hexagonal SrAg5 (P6/mmm, hexagonal), (11-20)-plane biaxial strain: -3% / optB88-vdW / DOS within ~0.2 eV of EF: 0.402 states/eV per atom / ΔE vs. the undeformed cell: 12.14 meV per atom / average in-plane normal stress (+ tensile, − compressive): -3.108 GPa
trigonal Y3As2Bi (P-3m1, trigonal) / OFR2 / DOS within ~0.2 eV of EF: 0.185 states/eV per atom
tetragonal HfIn2 (P4/mmm, tetragonal) / DFT-r2SCAN / DOS within ~0.2 eV of EF: 0.626 states/eV per atom / mean carrier speed at the Fermi energy: 5.733 10⁵ m/s / directionally averaged bare plasma frequency: 5.265 eV / ħω_p,ab: 5.556 eV / c-axis unscreened plasma energy: 4.629 eV / direction-averaged resistivity scaling figure of merit (ρ0λ): 11.77 10⁻¹⁶ Ω m²
tetragonal NiPdIn4 (P4/mmm, tetragonal) / rMS-RPBEl / DOS within ~0.2 eV of EF: 0.426 states/eV per atom
CoAgCu3 (R3m) / DFT-r2SCAN / DOS within ~0.2 eV of EF: 0.400 states/eV per atom / spin polarization near EF: -29.93 % / largest local spin magnetic moment μ_spin: 2.015 μ_B
Sc2ZnAl (Pmma) / DFT-HSE06 / DOS within ~0.2 eV of EF: 0.470 states/eV per atom
D022 VNi3, uniaxial strain ∥ [001]: +1.6% / LAK / DOS within ~0.2 eV of EF: 0.617 states/eV per atom / mean carrier speed at the Fermi energy: 2.961 10⁵ m/s
NbAgCu4 (F-43m), on the lattice of NbRuCu4 / DFT-HSE06 / DOS within ~0.2 eV of EF: 0.294 states/eV per atom
rhombohedral Ir3Au (R-3m, rhombohedral), (0001)-plane biaxial strain: +2% / DFT-HSE06 / DOS within ~0.2 eV of EF: 0.712 states/eV per atom / mean carrier speed at the Fermi energy: 6.461 10⁵ m/s / ΔE vs. the undeformed cell: 22.07 meV per atom / average in-plane normal stress (+ tensile, − compressive): 11.27 GPa
LaAuSi (I-4m2) / vdW-DF2 / DOS within ~0.2 eV of EF: 0.708 states/eV per atom
TiAgAl2 (P4mm) / HSEsol / DOS within ~0.2 eV of EF: 0.383 states/eV per atom / mean carrier speed at the Fermi energy: 5.472 10⁵ m/s
tetragonal Y3Ru2Pt (P4/mmm, tetragonal) / DFT-HSE06 / DOS within ~0.2 eV of EF: 0.296 states/eV per atom
L12 NbRu3, (111)-plane biaxial strain: -2.4% / rMS-RPBEl / DOS within ~0.2 eV of EF: 1.010 states/eV per atom / mean carrier speed at the Fermi energy: 5.185 10⁵ m/s / ΔE vs. the undeformed cell: 34.91 meV per atom / average in-plane normal stress (+ tensile, − compressive): -16.68 GPa
tetragonal ordered Hf0.5Zr0.5Mo (P4/mmm, tetragonal) / DFT-r2SCAN / DOS within ~0.2 eV of EF: 1.624 states/eV per atom / mean carrier speed at the Fermi energy: 4.110 10⁵ m/s / directionally averaged bare plasma frequency: 7.794 eV / ħω_p,ab: 7.715 eV / c-axis unscreened plasma energy: 7.949 eV / direction-averaged resistivity scaling figure of merit (ρ0λ): 4.422 10⁻¹⁶ Ω m²
tetragonal CrCoNi2 (P4/mmm, tetragonal), with the lattice vectors of CrCoPt2 / DFT-r2SCAN / DOS within ~0.2 eV of EF: 1.116 states/eV per atom / mean carrier speed at the Fermi energy: 2.471 10⁵ m/s / spin polarization near EF: -0.13 % / largest local spin magnetic moment μ_spin: 3.260 μ_B
tetragonal HfGaSe (P4/nmm, tetragonal) / vdW-DF3-opt2 / DOS within ~0.2 eV of EF: 0.454 states/eV per atom
tetragonal BaLa2Cu (P4mm, tetragonal), with the lattice vectors of BaLa2Ag / DFT-r2SCAN / DOS within ~0.2 eV of EF: 1.355 states/eV per atom / mean carrier speed at the Fermi energy: 2.642 10⁵ m/s / directionally averaged bare plasma frequency: 3.223 eV / ħω_p,ab: 3.370 eV / c-axis unscreened plasma energy: 2.907 eV / direction-averaged resistivity scaling figure of merit (ρ0λ): 16.29 10⁻¹⁶ Ω m²
rhombohedral HgSnS2 (R-3m, rhombohedral) / DFT-r2SCAN / DOS within ~0.2 eV of EF: 0.173 states/eV per atom
SnTe (Cmcm) / rVV10 (remark: doubtful: it relaxed to a cell whose proportions differ from the given one's by over 8%) / DOS within ~0.2 eV of EF: 0.276 states/eV per atom / mean carrier speed at the Fermi energy: 5.195 10⁵ m/s
MgAl2Ge2 (P-3m1) / PBEsol+SOC / DOS within ~0.2 eV of EF: 0.178 states/eV per atom
orthorhombic Nb8Al (Fmmm, orthorhombic) / mBEEF / DOS within ~0.2 eV of EF: 0.960 states/eV per atom
hexagonal Zr3Nb3SiAs2 (P-62m, hexagonal) / DFT-r2SCAN / DOS within ~0.2 eV of EF: 1.203 states/eV per atom
tetragonal ZnPbBi2 (I-42d, tetragonal), with the lattice vectors of ZnSnBi2 / DFT-HSE06 / DOS within ~0.2 eV of EF: 0.092 states/eV per atom
trigonal Ge5C (P3m1, trigonal) / DFT-r2SCAN / DOS within ~0.2 eV of EF: 0.072 states/eV per atom